MACE-MPA-0 (machine-learned potential) run on Tl2SCl4IBr (I4mm) finished: formation enthalpy = -0.58 eV atom⁻¹
DFT-LDA run on Hf2MoAu (P4/mmm) finished: calculated bandgap energy = 0.00 eV
HSE06 hybrid DFT run on RbSr2TaO5 (Immm) finished: calculated E_g^dir = 5.046 eV, Voigt–Reuss–Hill shear modulus = 54.94 GPa, E_VRH = 140.1 GPa, VRH Poisson's ratio = 0.275, longitudinal sound velocity v_l (polycrystalline) = 5.435 km/s, polycrystalline transverse sound velocity = 3.028 km/s
GGA-PBEsol run on Mg5CdPt4Au2 (I4/mmm), at 10 GPa (remark: without LO-TO splitting) finished: highest-frequency Γ mode without LO–TO splitting = 352 cm-1
mBEEF run on Be2Ge2P3As (C2) finished: average volume per atom = 17.9 Å³ per atom
GGA-PBEsol run on Eu2O2Se (P-3m1), -1% uniaxial strain along [11-20] finished: magnetization M = 2.40 μB per atom
HSE06 hybrid DFT run on BaCa3Se4 (Pm-3m) (remark: doubtful: it includes the strain energy of another functional's geometry) finished: energy relative to the composition-weighted average of BaSe and CaSe in their Fm-3m forms = 94.19 meV/atom
GGA-PBEsol run on Pt2Co3 (R-3m) finished: polycrystalline transverse sound velocity = 2.874 km/s, Debye temperature from elastic constants = 409.8 K
PET-OMAD-S (machine-learned potential) run on La2W4SiGe3C2 (I4mm) finished: Voigt–Reuss–Hill shear modulus = 86.97 GPa, E_VRH = 220.0 GPa, maximum zone-centre vibrational frequency of the computational cell = 736.5 cm-1, energy relative to the composition-weighted average of LaW2Si2C and LaW2Ge2C in their P4/mmm forms = -3.500 meV/atom, VRH Poisson's ratio = 0.265, longitudinal sound velocity v_l (polycrystalline) = 5.034 km/s
MS-PBEl run on V3In (Pm-3n) finished: near-Fermi-level density of states (DOS, window half-width ≈ 0.2 eV) = 1.820 states/eV per atom
GGA-PBEsol run on Cu3Au-type Pt3In, +0.75% uniaxial strain along [111] (remark: without LO-TO splitting) finished: highest-frequency Γ mode without LO–TO splitting = 186 cm-1
HSE06 hybrid DFT run on CsAlSeS (Ama2), +0.5% uniaxial strain along [001] finished: average volume per atom = 37.1 Å³ per atom
GGA-PBEsol run on Ba4Zn3Bi3 (Cm) finished: mean separation ⟨d⟩ between zinc and its 3 closest neighbors = 2.771 angstrom, mean separation ⟨d⟩ between bismuth and its 3 closest neighbors = 3.188 angstrom
PET-OMat-S (machine-learned potential) run on SrCa4CdSe6 (C2/m), -1.2% biaxial strain in the (010) plane finished: energy relative to the unstrained structure = 2.361 meV/atom, mean in-plane stress σ_∥ (positive = tensile) = -1.163 GPa
r2SCAN meta-GGA run on LiAl2NbO6 (R3) (remark: without LO-TO splitting) finished: highest-frequency Γ mode without LO–TO splitting = 750 cm-1
PET-OMat-S (machine-learned potential) run on CaMgAgY (F-43m), +3.6% uniaxial strain along [110], other dimensions held (remark: without LO-TO splitting) finished: highest-frequency Γ mode without LO–TO splitting = 216 cm-1
r2SCAN meta-GGA run on Y2Cl3I3 (P-6) (remark: doubtful: it relaxed to a cell whose proportions differ from the given one's by over 8%) finished: formation enthalpy = -2.16 eV atom⁻¹
HSE06 hybrid DFT run on Al2SSe2 (Imm2), on the lattice of Ga2SSe2 finished: calculated E_g^dir = 3.285 eV
GGA-PBEsol run on Ta2Cu (P21/m) finished: lowest zone-center optical phonon frequency (negative if imaginary) = 68.07 cm-1
r2SCAN meta-GGA run on Sr2AlNbO6 (Fm-3m) finished: ε(0) = 25.6; vs experiment: static permittivity 19 (ceramic, at 8.3 GHz, sintered in oxygen)
AM05 run on NiCo2In3 (P4/mmm) finished: average volume per atom = 14.8 Å³ per atom
r2SCAN meta-GGA run on Mo4SnPb3O16 (R3) finished: maximum zone-centre vibrational frequency of the computational cell = 930.6 cm-1, energy relative to the composition-weighted average of MoSnO4 and MoPbO4 in their P213 forms = -2.381 meV/atom
HSE06 hybrid DFT run on NaAu (Fm-3m) finished: calculated E_g^dir = 2.065 eV
PET-OMat-S (machine-learned potential) run on BeMg3SeS3 (Cm) finished: incompressibility = 57 GPa